| Compound | Symmetry | System | Method | Remark | Result |
|---|---|---|---|---|---|
| iridium monosilicide | Pnma | nickel diffusion by exchange with a vacancy, on Ir's site, paired with a vacancy of Ir, axes b < a < c | r2SCAN | not checked against measurements; an upper bound; activation energies built on it missed their lab check | migration barrier (along [010]) 3.03 eV; upper bound on the migration barrier (within the (100) plane) 3.08 eV; upper bound on the migration barrier (in all three dimensions) 3.20 eV; top of the highest hop in which the guest moves (above the lowest guest-vacancy pair) 2.52 eV |
| polar Pca2₁ Hf0.5Zr0.5O2 with cation-site fractions of 6.25% Mg and 12.5% Ta | - | stress-free, one quasi-random Hf13Zr13Ta4Mg2O64 cell, uniform polarization reversal with the polar and spacer layers swapping roles | r2SCAN+rVV10 | another path to the same state is lower | volume per cation site (at the transition state) 35.16 Å³; calculated band gap (at the transition state) 4.30 eV |